Computed values

substitutional Cl at the O site in amorphous In2O3, O site originally coordinated by four In atoms at 2.09, 2.14, 2.21 and 2.27 Å | HSE06 (remark: a learned potential made the glass; not checked against measurements; one site in one model; a lower form of another sort isn't counted) | reaction energy Er for occupying the vacant O site from ½Cl2 (charge state going from 0 to +1, electron chemical potential at the CBM, negative if downhill): -1.52 eV | reaction energy Er for occupying the vacant O site from ½Cl2 (charge state going from +2 to +1, electron chemical potential at the CBM, negative if downhill): -0.92 eV
Li2BaMg2Ge2 (#166), at the r2SCAN equilibrium geometry | LAK (remark: its Fermi surface is small, so slight doping could change this greatly) | ρ₀λ product along a (constant mean free path approximation): 545 ×10⁻¹⁶ Ω m² | ρ₀λ product along c (constant mean free path approximation): 622 ×10⁻¹⁶ Ω m² | constant-mean-free-path ρλ (harmonic mean over the three principal axes): 568 ×10⁻¹⁶ Ω m²
aqueous half-reaction [Ru(OH)(H2O)5]²⁺ + H⁺ + e⁻ ⇌ [Ru(H2O)6]²⁺ | ωB97M-V/C-PCM//B3LYP-D4 with no outer waters (remark: the same calculation in ωB97M-V/SMD missed its lab check) | standard half-cell reduction potential versus SHE: 0.98 V
aqueous-phase deprotonation [Pb(NH3)(H2O)5]²⁺ → [Pb(NH3)(OH)(H2O)2]⁺ + H⁺ + 2 H2O | PBE0-D3(BJ)/SMD//B3LYP-D4 with no outer waters and a literature proton hydration energy (remark: the same calculation in ωB97M-V/SMD missed its lab check; the method's mean absolute error on like measurements is 4.1 log units) | acid ionization constant (pK_a) at 25 °C: 6.0
BPSG (Si28B6P4O75 model, Si:B:P = 14:3:2), one NH3 molecule, site of lowest insertion energy in one supercell, nearest atom of the unperturbed glass 2.27 Å from its center, tightest contact N–B 1.67 Å | r2SCAN+rVV10 (remark: not checked against measurements; the glass is a bond-switching model) | solution energy (relative to the free gas, negative if bound): -0.97 eV | vibrational zero-point contribution to the solution energy E_sol: 0.17 eV
Si-C bond scission in SiF3-CH3 (low-k SiCOH cluster model) by aqueous F⁻ in the presence of NH4⁺, 3 additional explicit water molecules, 1 M preassociated etchant, associative pathway | ωB97M-V/SMD//B3LYP-D4 (remark: this method missed its lab check) | free energy of the pre-reaction complex with respect to the isolated reactants at 25 °C: 21.6 kJ mol⁻¹ | Gibbs free energy of the first transition state (Si-F bond formation) relative to the separated reactants at 25 °C: 26.5 kJ mol⁻¹ | relative free energy ΔG of the adduct IM1 at 25 °C (separated reactants taken as zero): -6.5 kJ mol⁻¹ | ΔG‡(TS2) with respect to the separated reactants for Si–O bond formation at 25 °C: 23.0 kJ mol⁻¹ | ΔG of the second intermediate vs. separated reactants (adduct, 25 °C): 22.2 kJ mol⁻¹ | Gibbs energy of the third transition state relative to the separated reactants (Si-C breaks and H transfer, 25 °C): 121.2 kJ/mol
amorphous-phase Hf2Si2O5N2, reaction Hf-O + H2O → Hf-OH + H-O of one molecule with one Hf-O bond, for a single 2.02 Å bond selected for its low transition-state energy, attacked Hf coordinated by 3 O and 2 N, leaving O by 3 Hf at 122° and 133° to that bond | PBE0-D3(BJ) on r2SCAN+rVV10 geometries (remark: the same calculation in r2SCAN+rVV10 missed its lab check on reaction energies; a learned potential made the glass; other bonds change too; the search is unsure in glasses with a metal; the attacked bond doesn't fully break) | energy of the product minus that of the free molecule plus the empty glass: -1.94 eV
the reaction WOI4* → WI4* + O* on Si-terminated tetragonal WSi2(112) | optB88-vdW//rev-vdW-DF2 (remark: this method puts whole depositions too far uphill; the surface itself rearranges) | reaction energy E_rxn, non-interacting separate adsorbates: -0.16 eV
clean Ru(0001) surface, O atom (bonded to C, and to 2 Ru of the surface) of intact adsorbed HCHO, θ = 0.99 nm⁻² | RPBE ΔSCF on r2SCAN+rVV10 geometries (remark: not checked against measurements) | ΔBE(O 1s) vs. O bonded to C in HCHO(g) (adsorbate-free surface work function Φ added): -3.94 eV
cleavage of the Zr-O bond in Zr(OH)3-OSi(OH)3 (a model cluster for Zr silicate) by aqueous HF, 3 additional explicit waters, etchant concentration 1 mol/L, via initial coordination of the entering group to the metal | r2SCAN-D4/SMD//B3LYP-D4 (remark: this method missed its lab check; the change with temperature is unreliable; the metal has fewer neighbors than in many solids, so may react far more easily than its film; the metal may hold too few waters; ωB97M-V's barriers on metals are below measured ones; forms with a further bridge, which can be much lower, were left out) | log10(k_Eyring/s⁻¹) per bond at 80 °C with 1 mol/L etchant: 5.4
reaction Zn(C2H5)(dmap)* → Zn(C2H5)* + dmap* on Cu(111), dmap: 1-dimethylamino-2-propoxide | harmonic transition-state theory on RPBE//rev-vdW-DF2 (remark: DFT didn't follow the whole path) | log10 kb (s⁻¹ per site, unit coverages) at 300 °C: 9.1 | common logarithm of the reaction probability per molecule striking the surface from the gas at 300 °C: -9.9
ligand redistribution Si(OCH3)4(g) + AlH3(g) → SiH(OCH3)3(g) + AlH2(CH3O)(g) | ωB97X-D3(BJ) | entropy of reaction at 298 K and 1 bar: 41.8 J/(mol K) | ΔZPE_rxn: 6.0 kJ mol⁻¹
wurtzite GaN with Lu on 8.33% of the cation sites, (0001) film at -3% biaxial strain, one quasi-random Ga44Lu4N48 cell, single domain | r2SCAN (remark: not checked against measurements) | e33: 0.44 C/m² | e31: -0.66 C/m² | e15: -0.45 C/m² | thin-film piezoelectric stress constant e31,f (clamped): -0.79 C/m²
Gd-doped layered hexagonal Al0.67Sc0.33N (16.7% of cation sites, layers held flat), zero pressure, one Al24Sc16Gd8N48 SQS | HSE06 on r2SCAN+rVV10 geometries (remark: not checked against measurements; 4f levels left out) | valence-band maximum relative to that of the wurtzite phase, aligned at the anions: 1.11 eV | ΔCBM vs. wurtzite, anion alignment: -0.78 eV
aqueous conversion of [In(H2NSO3)(H2O)5]²⁺ (octahedral, singlet, ligand bound by 1 amide N) to [In(H2NSO3)(H2O)6]²⁺ (pentagonal bipyramidal, singlet, ligand bound by 1 amide N), balanced by liquid water; ligand, in any protonation state: sulfamate | PBE0-D3(BJ)/SMD//B3LYP-D4 with no outer waters (remark: not checked against measurements) | Gibbs energy change under standard-state conditions at 25 °C: 24.7 kJ mol⁻¹
amorphous Si3N4 surface with 4.3 F atoms and 4.3 NH groups per nm², reaction N-H* + MoF6 → N-MoF5* + HF, cell footprint 1.16 nm², gas pressure set to 10 Pa | transition-state theory on HSE06-D3(BJ)//r2SCAN+rVV10 (remark: not checked against measurements; its edge-sharing tetrahedra may be unusually reactive; one patch of a glass that a learned potential made; the slab has a lower form; with estimated vibrations) | Arrhenius activation energy for product desorption into the gas phase at 250 °C: 0.35 eV | log10 k in s⁻¹ for the product desorption step at 250 °C: 12.8
the gas-phase reaction Se(OMe)2 + H2O → Se(OH)(OMe) + MeOH | r2SCAN-D4//PBE0-D3(BJ) (remark: not checked against measurements) | molar enthalpy of reaction, Δ_rH_m, at 298 K: 14.1 kJ mol⁻¹
Ag in place of one Co atom 4.0 Å below the ferromagnetic Co(0001) surface | r2SCAN+rVV10 on rescaled rev-vdW-DF2 geometries (remark: the same calculation in rev-vdW-DF2 missed its lab check on pure metals) | incorporation energy of Ag in place of Co with respect to crystalline Ag and ferromagnetic crystalline Co: 1.73 eV
freestanding (010)-oriented ZrO2 thin film 4 cation layers thick, cut from the ferroelectric orthorhombic Pca2_1 phase, c-axis polarization, 2 H2O added to each side of the slab, in-plane cell area 27 Å² | r2SCAN+rVV10 (remark: not checked against measurements) | E(parent bulk) − E(monoclinic P21/c bulk): 34.8 meV per cation
surface reaction N(CH3)3_ads → CH3N(CH2)CH3_ads + H_ads on single-crystal Mo(110) | r2SCAN+rVV10//rev-vdW-DF2 (remark: not checked against measurements) | reaction energy E_rxn, non-interacting separate adsorbates: -0.84 eV
low-density amorphous structure of InGaZnO4 at 5.24 grams per cubic centimetre, Zn atom (bonded to 4 O; 3.69 Å from the defect) at interstitial H (charge -1; as H on metal; nearest metals In at 1.8 Å, In at 2.9 Å, Zn at 3.3 Å, In at 3.4 Å and Zn at 3.5 Å) | LAK on r2SCAN geometries (remark: such values missed their lab check; a learned potential made the glass; usually not the lowest form at this charge) | ⁶⁷Zn quadrupolar coupling constant C_Q: 20.5 MHz
splitting of adsorbed Ta(NH2)Br into adsorbed Ta(NH2) and one bromine adatom on the nitrogen-terminated (10-11) plane of epsilon-phase TaN | RPBE//rev-vdW-DF2 | activation energy from the adsorbed reactant: 0.70 eV
gas-phase reaction AsI3 + H2O → AsI2(OH) + HI | PBE0-D3(BJ) | size of the imaginary frequency along the reaction coordinate at the transition state: 734 cm^-1 | interatomic distance between oxygen and hydrogen in the transition state, for the bond that breaks: 1.254 Å | interatomic distance between arsenic and iodine in the transition state, for the bond that breaks: 3.340 Å | r‡(I···H), forming: 1.853 Å | r‡(As···O), forming: 1.887 Å
SiO2 on Si0.75Ge0.25(001) pseudomorphic to Si, Si atom (bonded to 1 H at 1.61 Å, 3 Si at 2.34 to 2.36 Å and 1 Ge at 2.61 Å; bonded to the added H; 4.4 Å into the Si0.75Ge0.25 from the interface) at interstitial H (charge -1; 3.4 Å into the Si0.75Ge0.25 from the interface) in a stack | PBEsol ΔSCF on HSE06 geometries (remark: atoms' shifts narrowly missed their lab check; one small model of the interface; the alloy is an ordered stand-in; the frozen core made Si's shifts 12% too large in test molecules) | Si 2p binding energy minus its average over interior sites of the Si0.75Ge0.25 without the defect: -0.35 eV | Si 2p initial-state shift with respect to the average binding energy in the interior of the Si0.75Ge0.25 without the defect: -0.40 eV | Si 2p final-state shift vs. the average peak position in the interior of the pristine Si0.75Ge0.25: 0.05 eV